Calculated properties

r2SCAN+rVV10 run on Ag4SiGeTe6 in Cm finished: ΔH_f = 0.0 eV per atom
LDA+SOC run on Mg4SSe3 in Amm2 finished: ΔH_f = -1.3 eV per atom